Simulation summary

| Crystal | Case | Functional | Remark | Cartesian IFC between the bonded atoms in the bond direction [eV/Å²] | Contrib. of named motion to band [%] |
|---|---|---|---|---|---|
| amorphous InGaZnO4 with 6.9 OH per nm² | band of the Al-Cl stretch of Cl bonded to Al (one mode per cell) at the reacting site after the step O-AlCl2* + H2O → O-AlCl(OH)* + HCl (earlier: AlCl3 monomer binds at O-H and loses Cl as HCl), 1.2 nm² cell | r²SCAN+rVV10 | one small patch, and a learned potential made the glass; noisy force constants; the product may have lower forms | 13.2 | 59 |